Computed values

Q: What does LAK ΔSCF on r²SCAN geometries give for an O atom (neighbours Ga at 1.78 Å (which has 4 O), Ga at 1.83 Å (4 O), Zn at 2.05 Å (4 O); 2.4 Å from the defect) at interstitial H (charge -1; as H on metal; nearest metals Zn at 1.7 Å, Zn at 1.7 Å, Ga at 2.6 Å, Ga at 3.0 Å and Zn at 3.6 Å) in amorphous In-Ga-Zn oxide (In:Ga:Zn = 1:3:2) (remark: not checked against measurements; a learned potential made the glass; usually not the lowest form at this charge; without the cell's charged background, about 0.2 eV higher per unit of positive charge)?
A: The oxygen 1s core-level binding energy minus its mean value in the film without defects is 0.32 eV.

Q: What does r²SCAN ΔSCF give for an O atom (neighbours Ga at 1.86 Å (which has 4 O), Ga at 1.90 Å (5 O), Zn at 1.96 Å (4 O); 3.1 Å from the defect) at an O vacancy holding two H (charge 0; as two H on metals; the missing O was bonded to 4 Zn; nearest metals Zn at 1.6 Å, Zn at 1.8 Å, Zn at 2.3 Å, Zn at 2.6 Å and Zn at 3.4 Å) in non-crystalline Ga-Zn oxide of metal composition Ga:Zn = 1:2 (remark: not checked against measurements; a learned potential made the glass)?
A: The oxygen 1s core-level binding energy minus its mean value in the film without defects is -0.50 eV.

Q: What does r²SCAN ΔSCF on r²SCAN+rVV10 geometries give for an O atom (in C2H3O2; bonded to C; accepting an H bond from O) of reacted acetic acid (split into C2H3O2 (on Hf) and H (on O)) on bare non-crystalline HfO2 (at a coverage of 0.84/nm²) (remark: not checked against measurements; one small patch, and a learned potential made the glass; other products may be lower)?
A: The O 1s binding energy minus that of O bonded to C in gaseous AcOH is -1.23 eV, the O 1s CLS in the initial-state approximation, relative to O bonded to C in isolated AcOH molecules is 0.33 eV and the O 1s BE shift due to final-state effects, referenced to O bound to C in AcOH vapor is -1.56 eV.

Q: What does HSE06 ΔSCF give for an O atom (bonded to 1 H at 1.00 Å and 3 Hf at 2.15 to 2.29 Å; bonded to the added H; 3.5 Å into the amorphous HfO2 from the interface) at an O vacancy with added H (charge +3; 2.7 Å into the amorphous HfO2 from the interface) in a stack of amorphous HfO2 on amorphous InGaZnO4 (remark: atoms' shifts narrowly missed their lab check; one small model of the interface; includes a wider rearrangement of the stack; atoms move off their sites; the passivant doesn't stay bonded at the defect)?
A: The O 1s core-level shift with respect to the mean binding energy in the interior of a-HfO2 without the defect is 1.73 eV.

Task: estimate the r²SCAN ΔSCF result for an O atom (of a hydroxyl; neighbours Zn at 2.04 Å (which has 5 O), Zn at 2.08 Å (4 O), In at 2.26 Å (5 O); H at 0.989 Å; 0.99 Å from the defect) at interstitial H (charge -1; as a hydroxyl; nearest metals Zn at 2.4 Å, Zn at 2.5 Å, In at 2.7 Å, In at 2.9 Å and In at 3.0 Å) in a-InGaZnO (In:Ga:Zn = 2:1:2) (remark: a learned potential made the glass; it may ionize in a larger cell; metals trap two of the electrons, and in HSE06 such forms are almost never as stable as charge +1; includes a lasting rearrangement of the glass; without the cell's charged background, about 0.2 eV higher per unit of positive charge).
Answer: oxygen 1s core-level binding energy minus its mean value in the film without defects 0.60 eV

Q: What does HSE06 ΔSCF on r²SCAN+rVV10 geometries give for an O atom (bonded to C, and to Ti of the surface; one of 2 alike) of intact adsorbed Mo(CO)6 on clean anatase-TiO2(101) slab (at a coverage of 0.86/nm²) (remark: not checked against measurements)?
A: The shift in O 1s binding energy from O bonded to C in gaseous hexacarbonylmolybdenum is -0.29 eV.

Task: estimate the HSE06 ΔSCF result for an O atom (bonded to 1 H at 0.99 Å, 1 Zn at 2.13 Å, 1 Hf at 2.20 Å and 1 In at 2.37 Å; bonded to the added H; 0.6 Å into the amorphous In3GaZn2O8 from the interface) at an O vacancy with added H (charge +3; 1.1 Å into the amorphous In3GaZn2O8 from the interface) in a stack of amorphous HfO2 on amorphous In3GaZn2O8 (remark: atoms' shifts narrowly missed their lab check; one small model of the interface; includes a wider rearrangement of the stack; atoms move off their sites; the passivant doesn't stay bonded at the defect).
Answer: O 1s core-level shift with respect to the mean binding energy in the interior of a-In3GaZn2O8 without the defect 1.98 eV

Q: What does HSE06 ΔSCF give for an O atom (bonded to 1 Si at 1.60 Å and 1 In at 2.15 Å with an angle of 130°; 4.0 Å from the defect's centre; 0.5 Å into the amorphous SiO2 from the interface) at an O vacancy with 2 N in place of 2 O beside it (charge 0; 1.3 Å into the amorphous InGaZnO4 from the interface) in a stack of amorphous InGaZnO4 capped with amorphous SiO2 (model no. 2) (remark: atoms' shifts narrowly missed their lab check; one small model of the interface; includes a wider rearrangement of the stack; atoms move off their sites)?
A: The O 1s core-level shift (CLS) referenced to the same atom in the defect-free cell is 0.48 eV.

Task: estimate the r²SCAN ΔSCF on HSE06 geometries result for an added O atom (bonded to 2 Si at 1.59 to 1.78 Å with an angle of 134°; 0.5 Å into the amorphous Si4O5N2 from the interface) at a Si dangling bond (backed by three Si, a model of the Pb1 centre) with added O (charge -1; 0.2 Å into the Si from the interface) in a stack of Si4O5N2/Si(001) (remark: atoms' shifts narrowly missed their lab check; one small model of the interface).
Answer: O 1s core-level shift with respect to the mean binding energy in the interior of a-Si4O5N2 without the defect -3.12 eV

Task: estimate the LAK ΔSCF on r²SCAN geometries result for an O atom (of a hydroxyl; neighbours Ga at 1.89 Å (which has 5 O), Ga at 1.90 Å (4 O); H at 1.002 Å; 1.0 Å from the defect) at interstitial H (charge -1; as a hydroxyl; nearest metals Ga at 2.3 Å, Ga at 2.4 Å, Ga at 2.6 Å, Ga at 2.7 Å and Ga at 2.8 Å) in amorphous In-Ga-Zn oxide (In:Ga:Zn = 1:4:1) (remark: a learned potential made the glass; metals trap two of the electrons, and in HSE06 such forms are almost never as stable as charge +1; includes a lasting rearrangement of the glass; without the cell's charged background, about 0.2 eV higher per unit of positive charge).
Answer: oxygen 1s core-level binding energy minus its mean value in the film without defects 1.83 eV

Task: estimate the HSE06 ΔSCF on r²SCAN geometries result for the Al_La–Ge_La center in hexagonal La2O3 (No. 164) (charge -1, atom: O with 1 Al at 1.83 Å, 1 Ge at 1.98 Å and 2 La at 2.57 Å, 1.8 Å from the defect) (remark: such values missed their lab check).
Answer: oxygen 1s core-electron binding energy minus its value at the same site in the defect-free lattice 0.70 eV and O 1s core-level binding energy shift relative to the average over O sites in the perfect crystal 0.83 eV

Q: What does r²SCAN ΔSCF give for an O atom (bonded to 1 Si at 1.60 Å and 1 Al at 1.72 Å with an angle of 123°; bonded to the added Al; 4.2 Å into the amorphous SiO2 from the electrode's outer plane) at Al on Si's site (3.0 Å into the amorphous SiO2 from the electrode's outer plane) in a stack of W(110)/a-SiO2/W(110) (+1.8 O/nm²) (remark: atoms' shifts narrowly missed their lab check; one small model of the interface; the stack has a lower, rebuilt form; includes a wider rearrangement of the stack)?
A: The O 1s core-level shift (CLS) referenced to the same atom in the defect-free cell is -1.44 eV.